Simulation summary

B–Rb pair (neutral atoms, isolated), lowest electronic state found, positive if the Rb end is positive by scalar-relativistic r2SCAN => dipole moment at a separation of 0.9 Å 3.95 D, dipole moment at a separation of 1 Å 4.67 D, dipole moment at a separation of 1.1 Å 5.37 D, dipole moment at a separation of 1.2 Å 5.98 D, dipole moment at a separation of 1.3 Å 6.48 D, dipole moment at a separation of 1.4 Å 6.80 D
iridium (Fm3̄m), substitutional Cr solute on the Ir site at a coherent (111) twin boundary by r²SCAN (remark: not checked against measurements) => ΔE_seg (site adjacent to the fault plane, nearest position, negative = segregation favored) -0.032 eV, E_seg at the most stable site near the fault, negative for binding -0.098 eV
amorphous TiO2 with 4.1 OH per nm², reaction O-[C6H11]* + Hf(NMe2)4 → O-Hf(NMe2)3* + [C6H11]NMe2 (Hf(NMe2)4 = tetrakis(dimethylamido)hafnium) at a full inhibitor layer of 3-hexyne (bound by hexyne + H* → C6H11*; 2.7 per nm²), less one molecule per cell,, 1.46 nm² cell by HSE06-D3(BJ)//r2SCAN+rVV10 (remark: not checked against measurements; one patch of a glass that a learned potential made) => TS energy relative to separated reactants -0.17 eV, barrier height measured from the adsorbed state 0.76 eV, ΔE_rxn (separated reactants → adsorbed products) -2.23 eV, net reaction energy with reactants and products at infinite separation -1.52 eV
Y-Rh-Sn compound YRhSn (P6̄2m), r2SCAN structure by r2SCAN + Boltzmann transport with a constant relaxation time (remark: this method missed its lab check on Hall coefficients for a constant mean free path; a component's sign depends on the scattering that is assumed; so anisotropic that a polycrystal's value can lie far from the mean) => ordinary R_H at 295 K (H ∥ a, low-field limit, negative if electron-like) 1.26 ×10⁻¹⁰ m³/C, ordinary Hall coefficient R_0 in the low-field limit (T = 295 K, H ∥ c, negative for electrons) 13.0 ×10⁻¹⁰ m³/C, low-field ordinary Hall constant at 295 K, averaged over field directions (positive if hole-like) 5.18 ×10⁻¹⁰ m³/C
monoclinic (P21/c) HfO2 with Si on 6.25% of the cation sites, clamped to the polar phase's (001) plane at 0% biaxial strain, in its own lowest orientation, one quasi-random Hf30Si2O64 cell by r²SCAN (remark: not checked against measurements) => mean static dielectric constant at fixed strain 17.7, clamped out-of-plane static permittivity, with the long and twofold axes both in the film plane 20.6, orientationally averaged ε_∞ 4.47, minimum principal static dielectric constant (clamped, constant strain) 15.0, second-largest principal static permittivity at constant strain 17.4, greatest principal value of the static relative permittivity tensor at zero strain change 20.8
antipolar orthorhombic (Pbca) ZrO₂ doped with 12.5 cat.% Cr, charge-compensated by oxygen vacancies on 3.12% of the O sites, stress-free, one quasi-random Zr28Cr4O62 cell by HSE06 on r2SCAN+rVV10 geometries (remark: not checked against measurements) => energy relative to the polar orthorhombic Pca2_1 phase 5.7 meV per formula unit
the reaction CH3NCH* → CH3NC* + H* on Mo(321) by harmonic transition-state theory on optB88-vdW//rev-vdW-DF2 (remark: the same calculation in rev-vdW-DF2 missed its lab check on barriers) => log10 of the forward rate constant in s⁻¹ at 200 °C 8.7, log10 of the forward rate constant in s⁻¹ at 300 °C 9.5, log10 of the forward rate constant in s⁻¹ at 400 °C 10.1, log10(k_rev/s⁻¹) at 300 °C, per site at unit coverages 4.4
RuCp2 adsorbed on bare Ti(0001), coverage 0.84 per nm², reacted: split into RuC10H8 (on Ti) and 2 × H (on Ti), 1 Ru-C and 2 C-H bonds opened by rev-vdW-DF2 (remark: the same calculation in r2SCAN+rVV10 missed its lab check; the program warned about an electronic state; other products may be lower) => E_ads for reactive adsorption from the gas phase (negative if exothermic) -6.06 eV
vacant N site near the junction of Si₃N₄ with the (001) surface of Si, 0.1 Å into the Si from interface 1, at a site bonded to 3 Si by TASK (remark: one site in one model; the same calculation in HSE06 missed its lab check) => U_eff (q = 0) 0.43 eV
layer-ordered wurtzite AlN with La on 8.33% of cation sites, filling one basal plane after the next adjacent one, stress-free, Al44La4N48 cell, single domain by LDA (remark: the same calculation in r2SCAN+rVV10 missed its lab check) => piezoelectric charge constant d33 8.0 pm/V, piezoelectric charge constant d31 -3.3 pm/V, piezoelectric charge constant d15 -6.7 pm/V, film piezoelectric modulus d33,f under substrate clamping, along c 5.65 pm/V
silicon carbide (P6₃mc), C knock-on, 4H polytype, on one of the polytype's inequivalent sites, bonded to 4 Si, 192-atom cell at 0 K, kicked about 3° off [11-20], 36° from pointing at a bonded neighbour, on a line that passes 0.2 Å from the C atom 3.1 Å ahead, one trajectory after a recoil of 20.6 eV by r2SCAN molecular dynamics => recoil atom kinetic energy after 23.69 fs 1.25 eV, recoil atom kinetic energy after 37.62 fs 1.43 eV, recoil atom kinetic energy after 53.63 fs 0.51 eV, recoil atom kinetic energy after 82.13 fs 0.85 eV, recoil atom kinetic energy after 122.87 fs 0.39 eV, recoil atom kinetic energy after 180.45 fs 0.08 eV
α-cristobalite SiO₂(101) with 4.9 Q3 silanols (single Si-OH) per nm², reaction O-Zr(NMe2)3* → O-ZrH(NMe2)2* + MeN=CH2 (β-hydride elimination; following O-H* + Zr(NMe2)4 → O-Zr(NMe2)3* + HNMe2; the grafted Zr is bonded to one O and one OH of the surface), 1.63 nm² cell by r2SCAN+rVV10 => transition-state interatomic distance of the Zr–H bond made in the reaction 2.01 Å, d(C–H) at the TS (bond cleaved) 2.10 Å, d(Zr–N) at the TS (bond cleaved) 2.40 Å, lower limit of the transition-state imaginary frequency 92 1/cm